Computed values

formula  case  functional  shortest O(adsorbate)-Ir(surface) bond length [Å]
tBuOH adsorbed on bare Ir(111)  molecular adsorption, coverage 0.98 nm⁻²  rev-vdW-DF2  2.27